Calculations on intermetallic SrScZn$_4$ (No. 47) with DFT (PBEsol) yield a formation energy of -0.22 eV/atom.

With DFT (PBEsol), we obtain for ordered In$_{0.5}$Al$_{0.5}$As$_{0.75}$Sb$_{0.25}$ (No. 8) a formation energy of -0.24 eV/atom.

With hybrid DFT (HSE06), we obtain for ordered In$_{0.5}$Al$_{0.5}$P$_{0.25}$As$_{0.75}$ (No. 25) a formation energy of -0.49 eV/atom.

With DFT-LDA, we obtain for ordered Mo$_{0.5}$W$_{0.5}$Se$_{1.5}$Te$_{0.5}$ (No. 156) a formation energy of -0.54 eV/atom.